DFT results

crystal  symmetry  system  functional  remark  substitution energy [eV]
ordered CdSe0.2Te0.8  I-4m2, tetragonal  As_Te center (site 2 of 2), on 1 of 12 sublattice sites  WC  doubtful: it includes the strain energy of another functional's geometry  1.35
BeSb2  C2/c, monoclinic  As_Sb center (site 2 of 5), on 1 of 32 sublattice sites  HSE  -  -0.20
RuAl6  Cmcm, orthorhombic  Cr_Ru center, on 1 of 4 sublattice sites  SOGGA11  doubtful: it includes the strain energy of another functional's geometry  1.54
CoAl11  P-3m1, trigonal  Ga_Co center, on 1 of 4 sublattice sites  r²SCAN  doubtful  1.02
La2Ir5Ni5  Pmmm, orthorhombic  Cu_Ir center (next to 4 Ir and 4 Ni), on 1 of 10 sublattice sites  PET-OMat-S (machine-learned potential)  -  0.47
cubic ZrV2O7  Pa-3, cubic  Ir_Zr center, on 1 of 4 sublattice sites  optB88-vdW  doubtful: it includes the strain energy of another functional's geometry  9.33
MnSb2Te4  P-1, triclinic  Cu_Mn center (site 2 of 2), on 1 of 4 sublattice sites  GGA-PBEsol  not the ground state  0.02
HfWTi2O8  P-4m2, tetragonal  Nb_W center, on 1 of 4 sublattice sites  r2SCAN+SOC  doubtful  -3.04
Ti4Rh5Cu  P4/mmm  Ni substituting for Cu, 1 in 4  r²SCAN  -  0.42
La2Pd3IrSn4  C222  Ni substituting for Pd (4-fold site), 1 in 9  optB88-vdW  doubtful: it includes the strain energy of another functional's geometry  0.69
LaRu4Cu3O12  Im-3, cubic  F_O center, on 1 of 24 sublattice sites  r²SCAN  -  -0.49
Ti4NbC4  I4/m, tetragonal  B_C center, on 1 of 16 sublattice sites  r2SCAN+D3(BJ)  doubtful: it includes the strain energy of another functional's geometry  1.22